Computed values

TiSn3S3Se5 (No. 156) (-0.5% isotropic strain within the (0001) plane) was studied in r2SCAN meta-GGA, where its me* equals 0.83 m_e.